Calculated properties

Task: estimate the PBEsol on HSE06 geometries result for Ca on Zr's site next to a vacancy of O in monoclinic ZrO2 (space group P21/c) (charge -1, spin 1/2, on the O site with 3 Zr at a mean 2.09 Å, about C1 symmetry, nucleus: Zr with 7 O at 2.06 to 2.27 Å, 3.4 Å from the atom with the most spin) (remark: not checked against measurements).
Answer: e²qQ/h (⁹¹Zr) -26.1 MHz